Calculated properties

When a layer of adsorbed CHC on β-Mo2N(001) with mixed Mo/N termination (A = 1.08 nm²) is calculated with r²SCAN+rVV10//rev-vdW-DF2 (remark: not checked against measurements), the integral formation energy per adsorbate at 0.9 nm⁻², CH4(g)/H2(g) references is 2.37 eV, the integral formation energy per adsorbate at 1.9 nm⁻², CH4(g)/H2(g) references is 2.43 eV, the integral formation energy per adsorbate at 3.7 nm⁻², CH4(g)/H2(g) references is 2.36 eV, the integral formation energy per adsorbate at 5.6 nm⁻², CH4(g)/H2(g) references is 2.41 eV, the integral formation energy per adsorbate at 6.5 nm⁻², CH4(g)/H2(g) references is 2.72 eV and the integral formation energy per adsorbate at 7.4 nm⁻², CH4(g)/H2(g) references is 2.98 eV.
When AlMe2Cl adsorbed on bare α-MoO3(010) (coverage 0.77 per nm², reacted: its Al on 2 O, rearranged, and in the adsorbate 1 Al-C bond opened and 1 C-C bond formed) is calculated with rev-vdW-DF2//r²SCAN+rVV10 (remark: not checked against measurements; electrons probably enter the slab's conduction band, so it's sensitive to the cell and method; counts from the monomer, though the vapour can be largely dimers; other products may be lower), the ΔE_ads, reactive, from the gas phase (exothermic < 0) is -2.81 eV.
We ran ωB97M-V//r²SCAN+rVV10 on an inhibitor layer of CF3C2H4SH (bound by CF3C2H4SH + OH* → C3H4SF3* + H2O) on non-crystalline Al2O3 with 7.2 surface OH groups per square nanometer (supercell area of 1.11 nm²) (remark: r2SCAN+rVV10 missed its lab check on layers' densities and losses; one patch of a glass that a learned potential made; the slab has a lower form) and found that its differential reaction energy per molecule between coverages of 0 and 0.9 nm⁻² is -0.12 eV and its differential reaction energy per molecule between coverages of 0.9 and 1.8 nm⁻² is -0.17 eV.
We ran ωB97X-D3(BJ) on the saddle point for the gas-phase GeCl4 + AlI3 → GeCl3I + AlClI2 ligand-exchange reaction (singlet reaction channel) and found that its r(Ge–Cl) for the bond being broken is 2.39 Å, its Mayer bond order of the breaking Ge–Cl bond is 0.58, its r(Al–I) for the bond being broken is 2.56 Å, its Mayer bond order of the breaking Al–I bond is 0.78, its incipient Ge–I bond distance is 2.77 Å and its MBO of the forming Ge–I bond is 0.65.
When the C_{i}–P_{Si} pair in 4H-carborundum (4H polytype, charge -1, C1 but nearly Cs symmetry, local vibrational mode: the 2nd highest of 3, shared by the defect's C and P) is calculated with RPBE at r²SCAN's lattice, the harmonic vibrational frequency is 1029 cm^-1.
When an O atom (bonded to 2 In and 2 Zn; 3.72 Å from the defect) at interstitial H (charge -1; as H on metal; nearest metals Zn at 1.6 Å, In at 1.9 Å, Zn at 2.7 Å, Zn at 2.8 Å and Zn at 2.8 Å) in a-InZnO (In:Zn = 1:2) is calculated with DFT-r2SCAN (remark: such values missed their lab check; a learned potential made the glass; the structure isn't a minimum in HSE06; usually not the lowest form at this charge), the nuclear quadrupole coupling constant C_Q of ¹⁷O is 2.47 MHz and the asymmetry ηQ of the quadrupole coupling tensor is 0.41.
When the gas-phase reaction CoCp2 + Si(NH2)4 → Co(NHSi(NH2)3)Cp + CpH (second reactant: a molecular model of an amino group; surface modeled: silicon nitride) is calculated with PBE0-D3(BJ)//ωB97X-D3(BJ) (remark: not checked against measurements; another of the model's groups binds in the highest saddle, which may lie too low), the enthalpy of the doublet transition state relative to the separated reactants at 298 K is 92.6 kJ mol⁻¹.
When Sn_{Sb} in aluminium antimonide (-1 charge state, excluding phonon scattering by free carriers) is calculated with r²SCAN + T-matrix and Boltzmann transport (remark: this method missed its lab check on dopants that give free carriers; the defect's scattering is probably a little low; the change in the bonds probably reaches beyond the atoms calculated), the lattice heat conductivity for 1 × 10¹⁷ defects per cubic centimetre at 300 K is 62.8 W/(m K), the phonon thermal conductivity at 300 K and a defect density of 1 × 10¹⁸ cm⁻³ is 62.7 W/(m K), the κL at 300 K with 1 × 10¹⁹ defects/cm³ is 61.4 W/(m K), the phonon thermal conductivity at 300 K and a defect density of 1 × 10²⁰ cm⁻³ is 52.9 W/(m K) and the lattice part of the thermal conductivity at 300 K with 1 × 10²¹ defects per cm³ is 32.3 W/(m K).